Compound  Case  Theory  Remark  Result
clean In$_{0.5}$Ga$_{0.5}$As(110) slab  N atom (bonded to 3 H, and to Ga of the surface) of intact adsorbed NH3, coverage = 0.69/nm2  r²SCAN+rVV10  the alloy is an ordered stand-in  bonded N–H distance 1.02 angstrom; adsorbate–surface N–Ga bond length 2.10 angstrom; height relative to the topmost heavy atom of the surface before adsorption 1.0 angstrom
clean Ni(111) surface  N atom (in H3N2; bonded to H and N, and to 2 Ni of the surface) of the adsorbed product of the step N2H4 → NHNH2* + H* (N2H4 dissociates at a bond to H), coverage = 1.20/nm2  r²SCAN+rVV10  the product may have lower forms  bonded N–H distance 1.02 angstrom; interatomic distance between bonded N atoms 1.45 angstrom; shortest N–Ni bond length to the surface 1.92 angstrom; d$_{max}$(N–Ni) to the surface 1.95 angstrom; height relative to the topmost heavy atom of the surface before adsorption 1.6 angstrom
bare Ta(110)  N atom (in NH; bonded to H, and to 4 Ta of the surface) of the adsorbed product of the step NH2* → NH* + H* (earlier: NH2 is adsorbed alone), coverage 0.81 per nm²  r²SCAN+rVV10  the product may have lower forms  bonded N–H distance 1.02 angstrom; shortest N–Ta bond length to the surface 2.07 angstrom; d$_{max}$(N–Ta) to the surface 2.64 angstrom; height relative to the topmost heavy atom of the surface before adsorption 1.2 angstrom
NH$_{2}$/NH-terminated β-Si$_{3}$N$_{4}$(0001) with 6.0 NH$_{2}$ nm⁻² and 6.0 NH nm⁻²  N atom (in C4H13N2Si; bonded to 2 H and Si; accepting an H bond from N) of the adsorbed product of the step N-SiH2(NHtBu)* + NH2 → N-SiH(NH2)(NHtBu)* + H (earlier: SiH2(NHtBu)2 binds at N-H and loses NHtBu as tBuNH2), coverage = 0.67/nm2  r²SCAN+rVV10  the product may have lower forms  bonded N–H distance 1.01 angstrom; bonded N–Si distance 1.74 angstrom; H···A hydrogen-bond length (accepted from N) 2.34 angstrom; height relative to the topmost heavy atom of the surface before adsorption 2.2 angstrom
rutile SnO$_{2}$(110) hydroxylated to 4.7 terminal OH and 4.7 bridging OH per nm²  N atom (in C2H8NOSn; bonded to H, 2 C and Sn; donating an H bond to O) of the adsorbed product of the step (O)2Sn(NMe2)2* + H2O → (O)2Sn(NMe2)(OH)* + HNMe2 (earlier: Sn(NMe2)4 binds at O-H and loses NMe2 as HNMe2, then the grafted group loses NMe2 as HNMe2 to another O-H), coverage = 0.78/nm2  r²SCAN+rVV10  one NMe2 had taken a further hydrogen beforehand, which the equation doesn't show; the product may have lower forms  bonded N–H distance 1.03 angstrom; bonded N–C distance 1.48 angstrom; bonded N–Sn distance 2.23 angstrom; H···O hydrogen-bond length (as donor) 1.73 angstrom; height relative to the topmost heavy atom of the surface before adsorption 1.6 angstrom
NH-terminated TiN(111) (1 ML of NH on the sites of the next N layer)  surface N atom (bonded to H and 3 Ti, and to Hf of the adsorbate; donating an H bond to Cl; 0.1 Å above the adsorbate-free surface's top heavy atom; one of 2 alike) beside intact adsorbed HfCl4, coverage = 1.08/nm2  r²SCAN+rVV10  an idealized termination  bonded N–H distance 1.03 angstrom; shortest N–Ti bond length 2.07 angstrom; longest N-Ti bond distance 2.20 angstrom; distance from surface N to the bonded Hf atom of the adsorbate 2.28 angstrom; H···Cl hydrogen-bond length (as donor) 2.29 angstrom
GaN (10$\bar{1}$0) face with all top gallium sites singly occupied by NH$_{2}$ and all top nitrogen sites singly occupied by hydrogen  surface N atom (bonded to 2 H and Ga, and to Mo of the adsorbate; 0.1 Å above the adsorbate-free surface's top heavy atom) beside intact adsorbed MoO2Cl2, coverage = 1.01/nm2  r²SCAN+rVV10  -  bonded N–H distance 1.02 angstrom; bonded N–Ga distance 1.91 angstrom; distance from surface N to the bonded Mo atom of the adsorbate 2.40 angstrom